Simulation summary

* N on O's site in amorphous In-Ga-Zn oxide (In:Ga:Zn = 5:1:6), at an O site originally bonded to Zn at 2.02 Å, In at 2.14 Å, Zn at 2.24 Å, In at 2.36 Å: HSE06 (remark: a learned potential made the glass; not checked against measurements, and a related check on crystals missed; a single hole may be bound too weakly; one site in one model) transition level below conduction band (+1/0) -0.03 eV, transition level below conduction band (0/-1) 0.52 eV, transition level above valence band (+1/0) 2.25 eV, transition level above valence band (0/-1) 1.71 eV